W on Ga's site with added F near the interface of amorphous SiO2 on amorphous InGaZnO4 (model 2), 6.8 Å into the amorphous InGaZnO4 from interface 1 by HSE06 (remark: one site in one model; shallow levels aren't counted; includes a wider rearrangement of the stack) => q for E_VBM ≤ E_F ≤ E_CBM in a-InGaZnO4 2 e
V_O near the a-Al2O3/a-InGaZnO4 interface, site in the amorphous InGaZnO4 film, 3.9 Å off interface 2, bonds to 3 gallium and 1 zinc by r2SCAN (remark: one site in one model; shallow levels aren't counted; a lower structure may be missing) => q for E_VBM ≤ E_F ≤ E_CBM in a-InGaZnO4 2 e